{"compound": "CoCp(CO)2 adsorbed on 4H-SiC(0001), with one H on each top Si atom", "system": "molecular adsorption, coverage 1.02 nm⁻²", "method": "r2SCAN+rVV10", "remark": "not checked against measurements", "adsorption energy (negative if bound) [eV]": -0.41}
{"compound": "wurtzite AlN", "system": "(S_N + Vac_Al) complex, μ_tot(q = 0) = 2 μB, μ_tot(q = -1) = 1 μB, q = -1 in a metastable atomic configuration", "method": "DD-r2SCAN", "remark": "such barriers missed their lab check, and real ones can be far lower", "Marcus capture barrier (hole capture at charge -1) [eV]": 0.95}
{"compound": "α-cristobalite SiO2(101) surface with 4.9 single silanols/nm²", "system": "etch step (*CH2)SiF3 + HF(g) + NH3(g) → *CH3 + NH3(g) + SiF4(g) (HF breaking the last Si-C back bond, with NH3 as the proton's relay), 1.63 nm² supercell", "method": "r2SCAN+rVV10", "theoretical gap of the thin slab with its surface states (before the step) [eV]": 6.72, "theoretical gap of the thin slab with its surface states (after the step, with any gaseous product gone) [eV]": 6.66}
{"compound": "shorted FeCAP made of (001)-oriented Pca21 HfO2 and W(110) electrodes", "system": "8 cation planes thick, bcc W strained to fit the film, abrupt single-domain model, polarization counted from cubic fluorite, with 1/2 H added for each outermost cation at its top interface, polarized toward the top interface, at the interface that the polarization points away from", "method": "r2SCAN+rVV10", "remark": "not checked against measurements", "areal density of contacts from the film's O to the electrode's W [per nm²]": 19.1, "shortest length of contacts from the film's O to the electrode's W [Å]": 2.06, "mean length of contacts from the film's O to the electrode's W [Å]": 2.18, "areal density of contacts from the film's Hf to the electrode's W [per nm²]": 28.0, "shortest length of contacts from the film's Hf to the electrode's W [Å]": 2.93, "mean length of contacts from the film's Hf to the electrode's W [Å]": 3.43}
{"compound": "Ga-Zn-O in the amorphous phase (Ga:Zn at. ratio 1:2)", "system": "O atom (bonded to 1 Ga and 2 Zn; 2.95 Å from the defect) at interstitial H (charge -1; as H on metal; nearest metals Ga at 1.7 Å, Zn at 1.7 Å, Ga at 2.6 Å, Zn at 2.9 Å and Zn at 3.3 Å)", "method": "HSE06 on r2SCAN geometries", "remark": "such values missed their lab check; a learned potential made the glass; usually not the lowest form at this charge", "quadrupole coupling C_Q of ¹⁷O [MHz]": 2.73}
{"compound": "a-GeSe2", "system": "reaction Ge-Se + NH3 → Ge-NH2 + H-Se of one molecule with one Ge-Se bond, attack on Ge bonded to 4 Se, cleaving one typical 2.38 Å bond to Se that bridges 2 Ge at 80°", "method": "PBE0-D3(BJ) on r2SCAN+rVV10 geometries", "remark": "a learned potential made the glass", "theoretical gap of the cell at Γ (before the molecule comes) [eV]": 2.39, "theoretical gap of the cell at Γ (with the molecule beside it, before it reacts) [eV]": 2.41, "theoretical gap of the cell at Γ (in the product) [eV]": 2.39}
{"compound": "GaSe", "space_group": "P6_3/mmc, no. 194", "system": "(0001) cleavage, β-GaS structure type, cut between atomic planes spaced 3.31 Å, symmetric Se termination", "method": "optB88-vdW on rescaled r2SCAN+rVV10 geometries", "remark": "not checked against measurements", "relaxed work of separation (both faces together, in the 1×1 cell) [J/m²]": 0.276, "rigid work of separation (both faces together, unrelaxed) [J/m²]": 0.276, "peak traction (in rigid separation, estimated at r2SCAN+rVV10's peak opening) [GPa]": 1.03}
{"compound": "the reaction Rh(cyclo[CH2CHCHCHCHCH])* → Rh* + cyclo[CH2CHCHCHCHCH]* on Rh(100)", "method": "r2SCAN+rVV10//rev-vdW-DF2", "remark": "the same calculation in rev-vdW-DF2 missed its lab check; a bond is so stretched that an adsorbate may be little more than its pieces", "activation barrier from the adsorbed reactant [eV]": 0.30}
{"compound": "protolytic elimination of C2H6 from Zn(C2H5)(OH) + H2O to form Zn(OH)2 in the gas phase", "method": "transition-state theory with Eckart tunneling on CCSD(T)//ωB97X-D3(BJ)", "remark": "the same calculation in ωB97M-V missed its lab check on rates; its basis overbinds saddles with such heavy atoms, so the barrier is probably too low", "log10 of the rate constant in cm³ molecule⁻¹ s⁻¹ (100 °C, high-pressure limit)": -24.9, "log10 of the rate constant in cm³ molecule⁻¹ s⁻¹ (200 °C, high-pressure limit)": -22.6, "log10 of the rate constant in cm³ molecule⁻¹ s⁻¹ (300 °C, high-pressure limit)": -21.0, "log10 of the rate constant in cm³ molecule⁻¹ s⁻¹ (400 °C, high-pressure limit)": -19.8}
{"compound": "free-standing wurtzite (P6_3mc) ZnO(10-10) slab with 6 cation layers", "system": "2×1 in-plane supercell, bare slab, 1 In replacing Zn plus 1 N replacing O in a 34 Å² cell, dopants in the topmost cation layer", "method": "r2SCAN+rVV10", "remark": "not checked against measurements", "mean change on doping in the bond vectors of cation layer 1 (counted from the face near the dopants) [Å]": 0.12, "mean change on doping in the bond vectors of cation layer 2 (counted from the face near the dopants) [Å]": 0.05, "mean change on doping in the bond vectors of cation layer 3 (counted from the face near the dopants) [Å]": 0.01, "mean change on doping in the bond vectors of cation layer 4 (counted from the face near the dopants) [Å]": 0.00, "mean change on doping in the bond vectors of cation layer 5 (counted from the face near the dopants) [Å]": 0.00, "mean change on doping in the bond vectors of cation layer 6 (counted from the face near the dopants) [Å]": 0.00}
{"compound": "oxygen vacancy (V_O) close to the interface between amorphous Al2O3 and amorphous SiO2", "system": "a-Al2O3 side of interface 2, d = 1.2 Å", "method": "HISS", "remark": "one site in one model; the glass itself may hold the carrier; the same calculation in HSE06 missed its lab check", "transition level above valence band of amorphous Al2O3 (0/-1) [eV]": 5.80, "transition level above valence band of amorphous Al2O3 (-1/-2) [eV]": 6.24}
{"compound": "amorphous indium gallium zinc oxide with an atomic ratio of In:Ga:Zn = 2:1:1", "system": "O atom (bonded to 1 In and 2 Ga; 3.99 Å from the defect) at an O vacancy (charge +2; the missing O was bonded to 1 In, 2 Ga and 1 Zn; nearest metals In at 1.9 Å, Ga at 2.2 Å, Zn at 2.2 Å, Ga at 2.3 Å and Zn at 2.9 Å)", "method": "r2SCAN", "remark": "such values missed their lab check; a learned potential made the glass", "quadrupole coupling C_Q of ¹⁷O [MHz]": 6.93, "field-gradient asymmetry η": 0.17}
{"compound": "monoclinic HfO2", "system": "(Al_Hf + Nb_Hf) complex, global-minimum configuration found for each charge state", "method": "HSE06", "remark": "the pair may not be bound; its two charges lie on unlike sites or axes; not checked against measurements", "transition level above valence band (-1/-2) [eV]": 4.70, "pressure coefficient of the transition level's height above the valence band (-1/-2) [meV/GPa]": 24, "pressure coefficient of the transition level's depth below the conduction band (-1/-2) [meV/GPa]": -24}
{"compound": "bare TiN(111), ending in Ti", "system": "etch step CHF3(g) → CHF2 (on 3 Ti) + F (on 3 Ti) (CHF3 breaking its C-F bond), 0.93 nm² cell", "method": "transition-state theory on r2SCAN+rVV10", "remark": "not checked against measurements; r2SCAN+rVV10's magnetism here may be an artefact", "log10 of the rate of crossing the barrier in s⁻¹ (from the gas at 1 Torr, per free site, 25 °C)": -1.3, "log10 of the rate of crossing the barrier in s⁻¹ (from the gas at 1 Torr, per free site, 250 °C)": 0.5, "log10 of the rate of crossing the barrier in s⁻¹ (from the gas at 1 Torr, per free site, 600 °C)": 1.7, "log10 of the rate constant of crossing the barrier in s⁻¹ (from the adsorbed state, 25 °C)": 5.3, "log10 of the rate constant of crossing the barrier in s⁻¹ (from the adsorbed state, 250 °C)": 8.6, "log10 of the rate constant of crossing the barrier in s⁻¹ (from the adsorbed state, 600 °C)": 10.3}
{"compound": "gaseous Cr(CO)4(PH3)", "system": "name: tetracarbonyl(phosphine)chromium", "method": "r2SCAN-D4//ωB97X-D3(BJ)", "remark": "not checked against measurements; the double hybrid and the other functionals disagree", "vertical ionization energy [eV]": 7.84}
{"compound": "gas-phase ion-pair formation e⁻ + Cr(CO)4(PMe3) → Cr(CO)4⁻ + PMe3⁺ + e⁻", "method": "ωB97M-V//ωB97X-D3(BJ)", "remark": "not checked against measurements", "thermochemical threshold energy at 0 K [eV]": 8.09}